Calculated properties

Task: estimate the r2SCAN+U result for Y2Cu2O5 in Pnma, #62.
Answer: net magnetic moment 0.0 μB/atom

Q: What does DFT-r2SCAN give for Cu12Al3Si in P4/mmm?
A: The net magnetic moment is 0.0 μB/atom.

Task: estimate the DFT-r2SCAN result for Ca3Bi2O in Cmcm, #63.
Answer: net magnetic moment 0.0 μB/atom

Q: What does DFT-r2SCAN give for Ba2Te3 in P-1?
A: The net magnetic moment is 0.0 μB/atom.

Task: estimate the r2SCAN+rVV10 result for BaZr4Te8 in P-3m1, #164.
Answer: net magnetic moment 0.0 μB/atom

Task: estimate the DFT-r2SCAN result for CaZn(AsO4)(OH) in P212121.
Answer: net magnetic moment 0.0 μB/atom

Task: estimate the DFT-r2SCAN result for RbTbTe2 in R-3m (remark: 4f moments left out).
Answer: net magnetic moment 0.0 μB/atom

Q: What does r2SCAN+rVV10 give for Sr2Ga3 in Cmcm?
A: The net magnetic moment is 0.0 μB/atom.

Q: What does DFT-r2SCAN give for Ti2HgN in P6_3/mmc, #194?
A: The net magnetic moment is 0.0 μB/atom.

Q: What does DFT-r2SCAN give for AcGe3 in P6_3/mmc, #194?
A: The net magnetic moment is 0.0 μB/atom.

Task: estimate the r2SCAN+U+rVV10 result for ScCrCl6 in P-31c, #163 (remark: the magnetic order is undecided).
Answer: net magnetic moment 0.0 μB/atom

Task: estimate the rev-vdW-DF2 result for CsNO2 in P3_121, #152.
Answer: net magnetic moment 0.0 μB/atom

Task: estimate the r2SCAN+rVV10 result for Nb5Se8 in C2/m.
Answer: net magnetic moment 0.0 μB/atom

Task: estimate the HSEsol result for ordered HgSe0.25S0.75 in Pmn2_1, #31.
Answer: net magnetic moment 0.0 μB/atom

Task: estimate the DFT-r2SCAN result for chalcopyrite AuInTe2.
Answer: net magnetic moment 0.0 μB/atom

Q: What does DFT-r2SCAN give for Y3Au7Si4 in Immm, #71?
A: The net magnetic moment is 0.0 μB/atom.